TaB(001) on a SnSb$_2$Te$_4$(0001) substrate was studied in r2SCAN+rVV10 (remark: this method failed a lab check: work of separation), where its W$_{sep}$ equals 1.44 J/m².

RuGa$_2$(001) on an InP(111)B substrate was studied in r2SCAN+rVV10, where its W$_{sep}$ equals 1.87 J/m², its minimum atom–atom distance between film and substrate equals 2.41 Å and its interface dipole barrier equals -0.923 eV.

Within r2SCAN+rVV10, bcc W(110) on a PrHg(110) substrate is found to have a W$_{sep}$ of 2.98 J/m², a minimum atom–atom distance between film and substrate of 2.86 Å and a contact potential difference V$_{CPD}$ of 1.64 eV.

ScSe(100) on a Sb$_2$S$_3$(101) substrate, fit 2 was studied in r2SCAN+rVV10 (remark: this method failed a lab check: work of separation), where its W$_{sep}$ equals 1.16 J/m².